We ran MACE-MPA-0 (machine-learned potential) on the (11-20) surface of W2RuIr4Cu (P3m1) (6.8 Å film) and found that its surface energy per unit area is 2.8 J m-2.